First-principles data

Task: estimate the r²SCAN+rVV10 result for Rb3YAc2Te6 (C2/m).
Answer: mean Bader charge (Rb) 0.78 e, mean Bader charge (Y) 1.90 e, mean Bader charge (Ac) 1.92 e and mean Bader charge (Te) -1.35 e

Q: What does DFT-r2SCAN give for Ba3SrSb2O9 (No. 164)?
A: The quadrupole coupling size (Sb) is 110 MHz and the highest NQR line (Sb) is 33.1 MHz.